Calculated properties

Within DFT (PBEsol), gallium-doped tetragonal Hf$_{0.5}$Zr$_{0.5}$O$_2$ (space group P42/nmc) with Ga on 12.5% of its cation sites and compensating vacancies on 3.12% of its O sites (clamped to the polar phase's (111) plane at +2% biaxial strain, in its own lowest orientation, one quasi-random Hf14Zr14Ga4O62 cell) (remark: the same calculation in r2SCAN+rVV10 missed its lab check; the polar phase is strongly distorted; the tetragonal cell is distorted, and is tetragonal only on average) is found to have a relative energy (polar Pca2_1 film = 0) of -26.6 meV per formula unit.
the reactant complex of the gas-phase abstraction Ru(CH3)Cp(CO)2 + CH3 → Ru(CH2)Cp(CO)2 + CH4 (doublet) was studied in ωB97X-D3(BJ), where its length of the C–H bond that is cleaved in the reaction equals 1.10 Å, its C-H Mayer bond order (bond broken by the reaction) equals 0.96, its C-H bond distance (bond that forms during the reaction) equals 2.82 Å and its MBO of the C–H bond that forms in the reaction equals 0.00.
An O atom (bonded to 3 In and 1 Ga at 1.91 to 2.52 Å) in amorphous ternary oxide containing indium and gallium in a mole ratio of 2 to 1 (defect-free, quenched sample 4) was studied in HSE06 on r²SCAN geometries (remark: such values missed their lab check; a learned potential made the glass; the sign means little, as η is near 1), where its ¹⁷O quadrupole coupling constant (C_Q) equals 3.11 MHz.
An O atom (bonded to 3 Ga; 1.65 Å from the defect) at interstitial H (charge +1; as a hydroxyl; nearest metals Ga at 2.3 Å, In at 2.6 Å, Ga at 2.8 Å, Ga at 2.8 Å and Ga at 2.9 Å) in amorphous In-Ga-Zn-O (In:Ga:Zn = 1:2:1) was studied in HSE06 on r²SCAN geometries (remark: such values missed their lab check; a learned potential made the glass), where its ¹⁷O quadrupole coupling constant (C_Q) equals 3.04 MHz.